Simulation summary

AlAsGaN in P3m1, neutral Va(As) center (next to 1 Al and 3 Ga), 32-atom cell, from the pure elements by r2SCAN meta-GGA (remark: doubtful: it includes the strain energy of another functional's geometry) -> formation energy 2.39 eV
Hg3SeTe4Zn2 in Cm, neutral Va(Te) center (site 4 of 4), 30-atom cell, from the pure elements by PW91 (remark: doubtful: it includes the strain energy of another functional's geometry) -> formation energy 1.57 eV
Bi4GeTe7 in P-3m1, neutral Va(Te) center (site 2 of 4), 36-atom cell, from the pure elements by r2SCAN meta-GGA (remark: doubtful: it includes the strain energy of another functional's geometry) -> formation energy 2.23 eV
Ge2HfO8Sn in C2, neutral Hf(Ge) center (site 1 of 2), 24-atom cell, from the pure elements by DFT (PBEsol) (remark: doubtful: it relaxed to a cell whose proportions differ from the given one's by over 8%) -> formation energy -5.09 eV